{"formula": "water-induced Si–O bond scission in aqueous Si(OH)3-OSi(OH)3 (a molecular model of SiO2)", "case": "1 further explicit water, in pure water, associative path", "xc": "ωB97M-V/SMD//B3LYP-D4", "remark": "this method missed its lab check", "ΔGRC relative to isolated reactants (T = 25 °C) [kJ mol⁻¹]": 3.2, "ΔG of TS1 for Si-O bond formation at 25 °C with respect to the separate reactants [kJ mol⁻¹]": 58.2, "Gibbs free energy of the intermediate (adduct) relative to the separated reactants at 25 °C [kJ mol⁻¹]": 58.1, "Gibbs energy change from the separated reactants to transition state 2 (Si–O bond scission accompanied by 2 hydrogen transfers) at 25 °C [kJ mol⁻¹]": 108.0, "Gibbs free energy change from the separated reactants to the product complex at 25 °C [kJ mol⁻¹]": 21.4}
{"formula": "aqueous cleavage of the Sn-O bond of Sn(OH)3-OSn(OH)2CH3 (a cluster model of a tin-oxo resist) by acid hydrolysis with H3O⁺", "case": "3 extra explicit H2O, [etchant] = 1 M, hydrolysis pathway", "xc": "LC-ωPBE-D3(BJ)/SMD//B3LYP-D4", "remark": "this method missed its lab check; includes the metal's uptake of water; the metal may hold too few waters; forms with a further bridge, which can be much lower, were left out", "ΔGRC relative to isolated reactants (T = 25 °C) [kJ mol⁻¹]": -50.4, "Gibbs free energy of activation for Sn–O bond cleavage at 25 °C relative to the separated reactants [kJ mol⁻¹]": 7.7, "Gibbs free energy change from the separated reactants to the product complex at 25 °C [kJ mol⁻¹]": -34.4}
{"formula": "H3PO4-promoted Si–N hydrolysis of the silicon nitride model cluster SiF3-NHSiH3 in water", "case": "3 additional explicit H₂O, etchant at 1 mol L⁻¹, associative reaction path", "xc": "LC-ωPBE-D3(BJ)/SMD//B3LYP-D4", "remark": "this method missed its lab check", "ΔGRC relative to isolated reactants (T = 25 °C) [kJ mol⁻¹]": 18.3, "Gibbs energy change from the separated reactants to the first intermediate (adduct) at 25 °C [kJ mol⁻¹]": 7.2, "ΔG‡ of TS2 (2 H transfers) measured from the separated reactants at 25 °C [kJ mol⁻¹]": 28.5, "ΔG of the second intermediate vs. separated reactants (adduct, 25 °C) [kJ mol⁻¹]": -20.5, "G(TS3, Si-O forming) − G(separated reactants) at 25 °C [kJ mol⁻¹]": 0.7, "G_rel of the 3rd intermediate (adduct, T = 25 °C, zero at isolated reactants) [kJ mol⁻¹]": -33.1}
{"formula": "Ge–Si bond cleavage in Ge(SiH3)(OH)2-SiH3 (a cluster model of SiGe) by HF2⁻ in aqueous solution", "case": "1 further explicit water, etchant at 1 mol/L, associative path", "xc": "ωB97M-V/C-PCM//B3LYP-D4", "remark": "this method missed its lab check; with so few waters the separated reactants lie too high, so the etchant seems too reactive", "ΔGRC relative to isolated reactants (T = 25 °C) [kJ mol⁻¹]": 12.3, "ΔG of TS1 for Ge-F bond formation at 25 °C with respect to the separate reactants [kJ mol⁻¹]": 51.6, "Gibbs energy change from the separated reactants to the first intermediate (adduct) at 25 °C [kJ mol⁻¹]": 29.5, "relative Gibbs energy ΔG of INT2 (bond cleaved, incoming group bound to the central atom, 25 °C, separated reactants as zero) [kJ mol⁻¹]": 113.4, "ΔG(TS3, 3 H transfers) vs. separated reactants at 25 °C [kJ mol⁻¹]": 123.2, "Gibbs free energy change from the separated reactants to the product complex at 25 °C [kJ mol⁻¹]": -33.6}
{"formula": "the aqueous cleavage of the Si-O bond of Si(OCH3)2(CH2CH2CH3)-OCH3 by acid hydrolysis with H3O⁺", "case": "3 further explicit waters, etchant at 1 mol/L, associative path", "xc": "r²SCAN-D4/SMD//B3LYP-D4", "remark": "this method missed its lab check; probably too high, as the hydronium must stay beside the bond", "ΔGRC relative to isolated reactants (T = 25 °C) [kJ mol⁻¹]": 15.5, "ΔG of TS1 for Si-O bond formation at 25 °C with respect to the separate reactants [kJ mol⁻¹]": 88.2, "Gibbs free energy of the intermediate (adduct) relative to the separated reactants at 25 °C [kJ mol⁻¹]": 74.0, "relative Gibbs energy of TS2 (Si-O cleavage and H transfer, 25 °C, separated reactants = 0) [kJ mol⁻¹]": 77.0, "Gibbs free energy change from the separated reactants to the product complex at 25 °C [kJ mol⁻¹]": 18.6}
{"formula": "the aqueous cleavage of the Si-N bond of Si(NH2)2F-NHSiH3 (a cluster model of silicon nitride) by H2SO4", "case": "3 further explicit waters, etchant at 1 mol/L, its parts already together, associative path", "xc": "ωB97M-V/SMD//B3LYP-D4", "remark": "this method missed its lab check", "ΔGRC relative to isolated reactants (T = 25 °C) [kJ mol⁻¹]": -15.2, "ΔG of TS1 for Si-O bond formation at 25 °C with respect to the separate reactants [kJ mol⁻¹]": -3.3, "Gibbs energy change from the separated reactants to the first intermediate (adduct) at 25 °C [kJ mol⁻¹]": -27.6, "ΔG of the second intermediate vs. separated reactants (adduct, 25 °C) [kJ mol⁻¹]": -39.9, "G_rel of the 3rd intermediate (adduct, T = 25 °C, zero at isolated reactants) [kJ mol⁻¹]": -83.5, "ΔG‡ of TS4 measured from the separated reactants (Si–O bond-forming step, 25 °C) [kJ mol⁻¹]": -56.0}
{"formula": "the aqueous cleavage of the Ge-H bond of GeH(GeH3)F-H (a cluster model of germanium) by F⁻", "case": "3 further explicit waters, etchant at 1 mol/L, associative path", "xc": "ωB97M-V/SMD//B3LYP-D4", "remark": "this method missed its lab check", "ΔGRC relative to isolated reactants (T = 25 °C) [kJ mol⁻¹]": 36.3, "Gibbs free energy of the intermediate (adduct) relative to the separated reactants at 25 °C [kJ mol⁻¹]": 18.6, "Gibbs free energy ΔG at 25 °C of the second transition state, in which the Ge–H bond breaks and hydrogen is transferred, referenced to infinitely separated reactants [kJ mol⁻¹]": 163.2, "Gibbs free energy change from the separated reactants to the product complex at 25 °C [kJ mol⁻¹]": -2.5}
{"formula": "Ge-H bond breaking on germanium with H2O as the attacking species (GeH2(GeH3)-H cluster, aq.)", "case": "model with 3 extra explicit waters, reacting directly in pure water without forming an adduct", "xc": "LC-ωPBE-D3(BJ)/SMD//B3LYP-D4", "remark": "this method missed its lab check", "ΔGRC relative to isolated reactants (T = 25 °C) [kJ mol⁻¹]": 20.5, "Gibbs free energy of activation for Ge–O bond formation, Ge–H bond cleavage and 4 H transfers at 25 °C relative to the separated reactants [kJ mol⁻¹]": 189.8, "Gibbs free energy change from the separated reactants to the product complex at 25 °C [kJ mol⁻¹]": 22.7}
{"formula": "the aqueous cleavage of the Ge-H bond of Ge(GeH3)2(SiH3)-H (a cluster model of SiGe) by water", "case": "3 further explicit waters, in pure water, direct path with no adduct", "xc": "ωB97M-V/SMD//B3LYP-D4", "remark": "this method missed its lab check", "ΔGRC relative to isolated reactants (T = 25 °C) [kJ mol⁻¹]": 21.5, "Gibbs free energy of activation for Ge–O bond formation, Ge–H bond cleavage and 4 H transfers at 25 °C relative to the separated reactants [kJ mol⁻¹]": 195.3, "Gibbs free energy change from the separated reactants to the product complex at 25 °C [kJ mol⁻¹]": 26.2}
{"formula": "aqueous cleavage of the Si-O bond of Si(CH=CH2)(OH)2-OSiH3 (a cluster model of a low-k film or a silane's monolayer) by H3PO4", "case": "3 additional explicit H₂O, etchant at 1 mol L⁻¹, associative reaction path", "xc": "PBE0-D3(BJ)/SMD//B3LYP-D4", "remark": "this method missed its lab check", "ΔGRC relative to isolated reactants (T = 25 °C) [kJ mol⁻¹]": 12.9, "ΔG of TS1 for Si-O bond formation at 25 °C with respect to the separate reactants [kJ mol⁻¹]": 55.2, "Gibbs energy change from the separated reactants to the first intermediate (adduct) at 25 °C [kJ mol⁻¹]": 50.7, "free energy of the hydrogen-transfer transition state TS2 with respect to the isolated reactants at 25 °C [kJ mol⁻¹]": 78.8, "ΔG of the second intermediate vs. separated reactants (adduct, 25 °C) [kJ mol⁻¹]": 67.1, "Gibbs free energy change from the separated reactants to the product complex at 25 °C [kJ mol⁻¹]": 14.1}
{"formula": "aqueous cleavage of the As-O bond of As(OH)2-OAs(OH)2 (a cluster model of the native oxide of a III-V compound of As) by HCl", "case": "3 extra explicit H2O, [preassociated etchant] = 1 M, direct route, no adduct", "xc": "ωB97M-V/SMD//B3LYP-D4", "remark": "this method missed its lab check", "ΔGRC relative to isolated reactants (T = 25 °C) [kJ mol⁻¹]": 13.0, "Gibbs free energy of the transition state (As–Cl formation, As–O cleavage and H transfer) relative to the separated reactants at 25 °C [kJ mol⁻¹]": 52.2, "Gibbs free energy change from the separated reactants to the product complex at 25 °C [kJ mol⁻¹]": 9.6}
{"formula": "Si–Si cleavage in SiH3-SiH3 (Si cluster model, etching species: HF, solvent: water)", "case": "3 additional explicit H₂O, etchant at 1 mol L⁻¹, associative reaction path", "xc": "LC-ωPBE-D3(BJ)/SMD//B3LYP-D4", "remark": "this method missed its lab check", "ΔGRC relative to isolated reactants (T = 25 °C) [kJ mol⁻¹]": 28.4, "Gibbs free energy of the intermediate (adduct) relative to the separated reactants at 25 °C [kJ mol⁻¹]": 87.1, "ΔG(25 °C) for separated reactants → TS2 (2 H transfers accompanying Si–Si cleavage) [kJ mol⁻¹]": 120.4, "Gibbs free energy change from the separated reactants to the product complex at 25 °C [kJ mol⁻¹]": -50.8}
{"formula": "aqueous WO2(OH)-OWO2OH + HF + H3O⁺ reaction (W–O cleavage, WO3 cluster model)", "case": "with 3 extra waters treated explicitly, 1 mol L⁻¹ preassembled etchant, metal first coordinates the incoming group", "xc": "PBE0-D3(BJ)/SMD//B3LYP-D4", "remark": "this method missed its lab check; includes the metal's uptake of water; the metal may hold too few waters; forms with a further bridge, which can be much lower, were left out", "ΔGRC relative to isolated reactants (T = 25 °C) [kJ mol⁻¹]": 4.6, "G_rel of the W–F bond-forming, H-transfer transition state TS1 (25 °C, zero at separated reactants) [kJ mol⁻¹]": 23.9, "G_rel of the 1st intermediate (intact bond, new metal-bound group other than H2O, T = 25 °C, referenced to separated reactants) [kJ mol⁻¹]": -27.2, "free energy of the hydrogen-transfer transition state TS2 with respect to the isolated reactants at 25 °C [kJ mol⁻¹]": -12.4, "Gibbs free energy of the second intermediate (bond intact, new non-water ligand on the metal) relative to the separated reactants at 25 °C [kJ mol⁻¹]": -10.7, "ΔG(TS3, W–O cleavage) vs. separated reactants at 25 °C [kJ mol⁻¹]": 19.7}
{"formula": "breaking of the Si–H bond in Si(OH)3-H by aqueous OH⁻", "case": "3 additional explicit H₂O, etchant at 1 mol L⁻¹, associative reaction path", "xc": "ωB97M-V/C-PCM//B3LYP-D4", "remark": "this method missed its lab check", "ΔGRC relative to isolated reactants (T = 25 °C) [kJ mol⁻¹]": -12.0, "ΔG of TS1 for Si-O bond formation at 25 °C with respect to the separate reactants [kJ mol⁻¹]": 31.2, "Gibbs energy change from the separated reactants to the first intermediate (adduct) at 25 °C [kJ mol⁻¹]": 5.7, "free energy of the second transition state (Si–H bond breaking) relative to the isolated reactants at 25 °C [kJ mol⁻¹]": 34.4, "relative Gibbs energy ΔG of INT2 (bond cleaved, incoming group bound to the central atom, 25 °C, separated reactants as zero) [kJ mol⁻¹]": -4.4, "G_rel of the 3rd TS (H transfer, T = 25 °C, zero at separated reactants) [kJ mol⁻¹]": 3.4}
{"formula": "silicon nitride wet-etch step in which aqueous F⁻ with NH4⁺ breaks the Si-N bond of the model cluster Si(OH)3-NH2", "case": "3 more waters included explicitly, 1 mol dm⁻³ etchant with its components already associated, proceeds associatively", "xc": "PBE0-D3(BJ)/SMD//B3LYP-D4", "remark": "this method missed its lab check", "ΔGRC relative to isolated reactants (T = 25 °C) [kJ mol⁻¹]": 13.5, "G_rel of the Si–F bond-forming, H-transfer transition state TS1 (25 °C, zero at separated reactants) [kJ mol⁻¹]": 42.4, "Gibbs free energy of the intermediate (adduct) relative to the separated reactants at 25 °C [kJ mol⁻¹]": -14.1, "free energy of the second transition state (Si–N bond breaking) relative to the isolated reactants at 25 °C [kJ mol⁻¹]": 0.2, "Gibbs free energy change from the separated reactants to the product complex at 25 °C [kJ mol⁻¹]": -26.0}
{"formula": "aqueous cleavage of the Si-Si bond of SiH-Si across the dimer of a nine-atom cage cut from Si(100) and capped with H (a cluster model of silicon) by F⁻", "case": "3 additional explicit H₂O, etchant at 1 mol L⁻¹, associative reaction path", "xc": "r²SCAN-D4/SMD//B3LYP-D4", "remark": "this method missed its lab check", "ΔGRC relative to isolated reactants (T = 25 °C) [kJ mol⁻¹]": 30.7, "ΔG of TS1 for Si-F bond formation at 25 °C with respect to the separate reactants [kJ mol⁻¹]": 71.6, "Gibbs energy change from the separated reactants to the first intermediate (adduct) at 25 °C [kJ mol⁻¹]": 52.5, "relative Gibbs energy ΔG of INT2 (bond cleaved, incoming group bound to the central atom, 25 °C, separated reactants as zero) [kJ mol⁻¹]": 61.5, "Gibbs free energy change ΔG from the free reactants to the 3rd intermediate (bond broken, central atom bearing a new group) at 25 °C [kJ mol⁻¹]": 74.5, "Gibbs free energy of the fourth transition state (H transfer) relative to the separated reactants at 25 °C [kJ mol⁻¹]": 77.1}